We ran RPBE on rescaled r2SCAN geometries on cleavage through a sheet of O on N sites in the (10-10) plane of TaN (space group P-6m2) (WC-type structure, 2.95 O per nm² or 1 per 4 primitive cells of the plane, neutral cell, cut between atomic planes 1.70 Å apart, with N outermost on one side and Ta on the other) (remark: not checked against measurements; may be of another magnetic state; the clean faces are a reconstruction, which may need heat to form) and found that its relaxed ΔW_sep per O atom (bulk-to-surface E_seg, negative if embrittling) is -2.43 eV, its relative shift of the relaxed separation work from the pure-crystal value is -38.6 % and its relaxed work of separation W_sep (both surfaces combined) is 1.789 J/m².